Simulation summary

Crystal & Space group & System & Method & Remark & C_Q(⁷³Ge) [MHz] & η_EFG \\
\hline
α-quartz GeO2 & P3121 & Al on Ge's site next to N on O's site, charge +1, spin 1/2, about C1 symmetry, nucleus: Ge with 4 O at 1.71 to 1.77 Å, 4.21 Å from the atom with the most spin & HSE06 hybrid DFT & the sign means little, as η is near 1 & -23.1 & 1 \\